Compound & Symmetry & Method & Remark & Energy of mixing ΔE$_{mix}$ (reference states: AlN and ScN, both in space group P63mc) [meV per atom] \\
\hline
ScAlN2 & C2/m & BLYP & doubtful: the cell and its end members may not have kept one structure & 150.5 \\